First-principles data

## Y3AuIn3 (space group C2/m)
r2SCAN results
Vzz at the Au nucleus: 15.5 ×10²¹ V/m²
ηQ(Au): 0.35
abs(CQ) for Au: 205 MHz
max. NQR freq. (Au): 104 MHz

## Zr5Fe2Au (space group I4/mcm)
r2SCAN results
Vzz at the Au nucleus: 9.58 ×10²¹ V/m²
ηQ(Au): 0.11
abs(CQ) for Au: 127 MHz
max. NQR freq. (Au): 63.5 MHz

## CeHg2F8 (space group I-42m)
r2SCAN results
Vzz at the Hg nucleus: 14.1 ×10²¹ V/m²
ηQ(Hg): 0.07
abs(CQ) for Hg: 132 MHz
max. NQR freq. (Hg): 65.8 MHz

## Y2Ni3PtIn2 (space group P3m1)
r2SCAN results
Vzz at the Pt nucleus: -9.60 ×10²¹ V/m²
ηQ(Pt): 0.00

## NbVNiIr (space group Pmmm)
r2SCAN results
Vzz at the Ir nucleus: -3.95 ×10²¹ V/m²
ηQ(Ir): 0.35
abs(CQ) for Ir: 78.0 MHz
max. NQR freq. (Ir): 39.8 MHz

## Nb3Ru2Ir (space group Cmmm)
r2SCAN results
Vzz at the Ir nucleus: 5.50 ×10²¹ V/m²
ηQ(Ir): 0.03
abs(CQ) for Ir: 109 MHz
max. NQR freq. (Ir): 54.3 MHz

## Hg(HF2)2 (space group Fddd)
r2SCAN results
Vzz at the Hg nucleus: 4.27 ×10²¹ V/m²
ηQ(Hg): 0.06
abs(CQ) for Hg: 39.9 MHz
max. NQR freq. (Hg): 20.0 MHz

## La4Zn2S (space group C2/m)
r2SCAN results
Vzz at the Zn nucleus: -4.64 ×10²¹ V/m²
ηQ(Zn): 0.21
abs(CQ) for Zn: 13.7 MHz
max. NQR freq. (Zn): 4.07 MHz
Vzz at the S nucleus: 0.60 ×10²¹ V/m²
ηQ(S): 0.32

## LaAuPb (space group P63/mmc)
r2SCAN results
Vzz at the Au nucleus: 26.1 ×10²¹ V/m²
ηQ(Au): 0.00

## Ti12PtIn3 (space group P4/mmm)
r2SCAN results
Vzz at the Pt nucleus: 9.93 ×10²¹ V/m²
ηQ(Pt): 0.00

## Rb2Hg2IrO6 (space group P-1)
r2SCAN results
Vzz at the Hg nucleus: -57.3 ×10²¹ V/m²
ηQ(Hg): 0.24

## NiPt12Cu6 (space group R-3)
r2SCAN results
Vzz at the Ni nucleus: 5.62 ×10²¹ V/m²
abs(CQ) for Ni: 22.0 MHz
max. NQR freq. (Ni): 11.0 MHz

## Ba6PtAg3 (space group P21/c)
r2SCAN results
Vzz at the Pt nucleus: -4.55 ×10²¹ V/m²
ηQ(Pt): 0.76

## Ba6Pd2AgAu (space group R3)
r2SCAN results
Vzz at the Au nucleus: -2.65 ×10²¹ V/m²
ηQ(Au): 0.00
abs(CQ) for Au: 35.1 MHz
max. NQR freq. (Au): 17.5 MHz

## Ti2Mn2Ir2GaAl (space group C222)
r2SCAN results
Vzz at the Mn nucleus: -0.47 ×10²¹ V/m²
abs(CQ) for Mn: 3.79 MHz
max. NQR freq. (Mn): 1.13 MHz
Vzz at the Ir nucleus: -2.50 ×10²¹ V/m²
ηQ(Ir): 0.40

## SrMg3Ir (space group P4/nmm)
r2SCAN results
Vzz at the Ir nucleus: -0.82 ×10²¹ V/m²
ηQ(Ir): 0.00

## Hf2Fe3Ir (space group R-3m)
r2SCAN results
Vzz at the Ir nucleus: -20.5 ×10²¹ V/m²
ηQ(Ir): 0.00
abs(CQ) for Ir: 404 MHz
max. NQR freq. (Ir): 202 MHz

## Ti3IrAl2C (space group Fd-3m)
r2SCAN results
Vzz at the Ir nucleus: 15.1 ×10²¹ V/m²
ηQ(Ir): 0.00

## LaMgPtZn2 (space group Imm2)
r2SCAN results
Vzz at the Pt nucleus: -27.0 ×10²¹ V/m²
ηQ(Pt): 0.51

## La2CuAu (space group P21/m)
r2SCAN results
Vzz at the Au nucleus: 21.9 ×10²¹ V/m²
ηQ(Au): 0.01

## Sr2YAg (space group P4mm)
r2SCAN results
Vzz at the Y nucleus: 3.29 ×10²¹ V/m²
Vzz at the Ag nucleus: -1.84 ×10²¹ V/m²

## ordered Ba2.5Sr0.5Pt2 (space group C2/m)
r2SCAN results
Vzz at the Sr nucleus: 0.19 ×10²¹ V/m²
ηQ(Sr): 0.78
abs(CQ) for Sr: 1.37 MHz
max. NQR freq. (Sr): 0.217 MHz

## Y2CuAuO4 (space group P-6m2)
r2SCAN results
Vzz at the Au nucleus: -36.7 ×10²¹ V/m²
ηQ(Au): 0.00
abs(CQ) for Au: 485 MHz
max. NQR freq. (Au): 243 MHz

## Co5Ir (space group P-62m)
r2SCAN results
Vzz at the Ir nucleus: -0.91 ×10²¹ V/m²
ηQ(Ir): 0.00
abs(CQ) for Ir: 18.0 MHz
max. NQR freq. (Ir): 9.02 MHz

## Ca2CoPt3Ge4 (space group P-4m2)
r2SCAN results
Vzz at the Co nucleus: -2.34 ×10²¹ V/m²

## Rb4AuH3 (space group Pmmm)
r2SCAN+rVV10 results
Vzz at the Au nucleus: -3.07 ×10²¹ V/m²
ηQ(Au): 0.50
abs(CQ) for Au: 40.6 MHz
max. NQR freq. (Au): 21.1 MHz

## Ba8AuSb5 (space group I-4)
r2SCAN+rVV10 results
Vzz at the Au nucleus: -0.90 ×10²¹ V/m²
ηQ(Au): 0.00
abs(CQ) for Au: 11.9 MHz
max. NQR freq. (Au): 5.93 MHz

## Ag3IrBr7 (space group Cm)
r2SCAN+rVV10 results
Vzz at the Ir nucleus: 8.42 ×10²¹ V/m²
ηQ(Ir): 0.04
abs(CQ) for Ir: 166 MHz
max. NQR freq. (Ir): 83.1 MHz

## defect chalcopyrite HgGa2S4
r2SCAN results
Vzz at the Hg nucleus: 8.28 ×10²¹ V/m²
ηQ(Hg): 0.00
abs(CQ) for Hg: 77.5 MHz
max. NQR freq. (Hg): 38.7 MHz

## Ni3Pt2Zn4 (space group C2/m)
r2SCAN results
Vzz at the Pt nucleus: 10.3 ×10²¹ V/m²
ηQ(Pt): 0.41

## BaIrIn3 (space group I4mm)
r2SCAN results
Vzz at the Ir nucleus: 2.76 ×10²¹ V/m²
ηQ(Ir): 0.00

## RbTlHg2F8 (space group P2/m)
r2SCAN results
Vzz at the Hg nucleus: -37.6 ×10²¹ V/m²
ηQ(Hg): 0.47
abs(CQ) for Hg: 352 MHz
max. NQR freq. (Hg): 182 MHz